1. Fe3Al in Fm-3m, #225, +2% biaxial strain in (111), no Poisson relaxation: DFT (LDA) density of states within about 0.2 eV of the Fermi level 1.115 states/eV per atom, mean Fermi velocity 1.917 10⁵ m/s, spin polarisation near the Fermi level 1.83 %, largest spin moment on one atom 2.211 μB, magnetocrystalline anisotropy (positive for an easy axis) -0.013 meV/atom, magnetocrystalline anisotropy per volume (positive for an easy axis) -0.192 MJ/m³ [measured: unstrained Fe3Al (D03, Fm-3m): ordered moment 1.46 μB (for Fe, Fe1 site); unstrained Fe3Al (Fe3Al-type ordered, Fm-3m): magnetic anisotropy constant -0.008 MJ/m³ (298 K, K1, annealed, ordered)]